Computed values

When the (010) surface of TaWO4 (Cmmm) (10.7 Å film) is calculated with DFT-PBE, the mean distance to the nearest neighbour is 1.979 Å, the distance between the film's outermost nuclei is 10.01 Å and the shortest distance between two atoms is 1.878 Å.
When a nanosheet of FeBr$_{3}$ (iron tribromide) (R$\bar{3}$, #148) (number of layers: 1) is calculated with rev-vdW-DF2, the mean distance to the nearest neighbour is 2.530 Å, the height between the outermost atoms is 2.951 Å and the lattice constant a is 6.406 Å.
When the (010) face of titanium molybdenum sulfide TiMo$_{2}$S$_{4}$ (C2/m, #12) (6.3 Å thick layer) is calculated with DFT (r2SCAN), the mean distance to the nearest neighbour is 2.341 Å, the distance between the film's outermost nuclei is 5.492 Å and the shortest distance between two atoms is 2.283 Å.
When the (001) face of ruthenium silicide Ru$_{2}$Si (Pnma, #62) (3.7 Å thick layer) is calculated with DFT-PBEsol, the mean distance to the nearest neighbour is 2.387 Å, the distance between the film's outermost nuclei is 2.536 Å and the shortest distance between two atoms is 2.296 Å.
When the (100) surface of BaSrBi (I4/mmm) (10.2 Å film) is calculated with DFT-PBEsol, the mean distance to the nearest neighbour is 3.424 Å, the distance between the film's outermost nuclei is 9.409 Å and the shortest distance between two atoms is 3.222 Å.
When the (110) face of intermetallic NiCuAl$_{2}$ (P4/mmm, #123) (8.3 Å thick layer) is calculated with DFT-PBE, the mean distance to the nearest neighbour is 2.493 Å, the distance between the film's outermost nuclei is 6.377 Å and the shortest distance between two atoms is 2.412 Å.
When the (010) face of GaIn$_{2}$P$_{2}$As (Imm2, #44) (8.3 Å thick layer) is calculated with DFT-PBE, the mean distance to the nearest neighbour is 2.501 Å, the distance between the film's outermost nuclei is 6.838 Å and the shortest distance between two atoms is 2.421 Å.
When the (110) surface of chalcopyrite CuInSe2 (I-42d) (4.1 Å film) is calculated with DFT (r2SCAN), the mean distance to the nearest neighbour is 2.438 Å, the distance between the film's outermost nuclei is 2.712 Å and the shortest distance between two atoms is 2.329 Å.
We ran DFT-PBE on the (100) surface of stishovite (SiO2) (P42/mnm) (4.2 Å film) and found that its mean distance to the nearest neighbour is 1.704 Å, its distance between the film's outermost nuclei is 3.889 Å and its shortest distance between two atoms is 1.698 Å.
When a sheet of 3R-WS2 (R3m) (3 layers) is calculated with r²SCAN+D3(BJ), the mean distance to the nearest neighbour is 2.405 Å, the height between the outermost atoms is 15.54 Å and the mean spacing of the layers is 6.209 Å.
We ran DFT-PBE on a (10-10) film of Ru (about 12 Å thick, with Fe for the outermost Ru) and found that its mean distance to the nearest neighbour is 2.609 Å, its height between the outermost atoms is 9.785 Å and its distance from a replaced site to the nearest atom of the rest of the film is 2.567 Å.
We ran DFT-PBEsol on the (100) face of GaPO$_{4}$ (gallium(III) phosphate) (I$\bar{4}$, #82) (9.9 Å thick layer) and found that its mean distance to the nearest neighbour is 1.588 Å, its distance between the film's outermost nuclei is 9.192 Å and its shortest distance between two atoms is 1.461 Å.
We ran DFT-PBE on the (11$\bar{2}$0) face of indium gallium aluminum arsenide In$_{2}$Ga$_{2}$AlAs$_{5}$ (R3m, #160) (4.2 Å thick layer) and found that its mean distance to the nearest neighbour is 2.487 Å, its distance between the film's outermost nuclei is 2.930 Å and its shortest distance between two atoms is 2.419 Å.
When a nanosheet of NbCrSeS$_{3}$ is calculated with DFT-PBEsol, the mean distance to the nearest neighbour is 2.375 Å, the height between the outermost atoms is 3.072 Å, the lattice constant a is 3.329 Å, the lattice constant b is 5.627 Å, the mean distance from Se to its 3 nearest neighbours is 2.521 Å and the mean distance from S to its 3 nearest neighbours is 2.396 Å.
When the (001) face of wolframite-type scandium orthotantalate (10.3 Å thick layer) is calculated with DFT-PBE, the mean distance to the nearest neighbour is 1.942 Å, the distance between the film's outermost nuclei is 9.413 Å and the shortest distance between two atoms is 1.849 Å.
We ran DFT (LDA) on the (11$\bar{2}$0) face of Sn$_{2}$CGe (R3m, #160) (3.9 Å thick layer) and found that its mean distance to the nearest neighbour is 2.190 Å, its distance between the film's outermost nuclei is 3.217 Å and its shortest distance between two atoms is 2.040 Å.